DFT results

r2SCAN meta-GGA predicts that a Zn atom (bonded to 3 O; to 4 O without the defect; 1.80 Å from the defect) at an O vacancy (charge +2; the missing O was bonded to 1 In, 1 Ga and 1 Zn; nearest metals Ga at 1.8 Å, Zn at 1.8 Å, In at 2.2 Å, Zn at 2.8 Å and Zn at 3.3 Å) in amorphous InGaZnO4 of low density (5.53 g/cm³) (remark: not checked against measurements; a learned potential made the glass; without the cell's charged background, about 0.2 eV higher per unit of positive charge; with the core hole its sign may differ) has an initial-state contribution to the Zn 1s binding energy shift from the average over Zn atoms in the defect-free film of 0.39 eV and an initial-state chemical shift of the Zn 1s XPS binding energy from the same atom's defect-free value of 0.44 eV.